DFT results

Compound	Symmetry	Case	Method	Remark	A_iso(¹³C) [MHz]	Dipolar ¹³C hyperfine coupling constant T (A∥ = a_iso + 2T) [MHz]
4H-SiC	P63mc	Y on Si's site, 4H polytype, charge 0, spin 1/2, on the quasi-cubic site of Si, about Cs symmetry, nucleus: C with 3 Si at 1.85 to 1.88 Å and 1 Y at 2.23 Å, with the most spin	r²SCAN on HSE06 geometries	in a test radical the isotropic part was over 25% off the all-electron value	102	52.6